First-principles data

tellurantimony (Sb$_2$Te$_3$), P interstitial; HSE06; distance from the P atom to its nearest neighbour, Te (charge +1): 2.42 Å